Simulation summary

We ran DFT (r2SCAN) on a defect pair of a C-on-Si antisite and F on the C site in 4H-silicon carbide (4H polytype, charge 0, Cs symmetry, local vibrational mode: the only one, mostly of atoms other than the defect's C and F, in a phonon gap) and found that its fraction of the mode's kinetic energy on one C atom 1.57 Å from the defect C atom is 0.44, its squared amplitude of the normalized mass-weighted eigenvector on a nearby C atom (larger value of 2 such atoms) is 0.15, its mode kinetic energy fraction on the smaller contributor of 2 nearby C atoms is 0.09 and its fraction of the mode's kinetic energy localized on the defect's C atom is 0.04.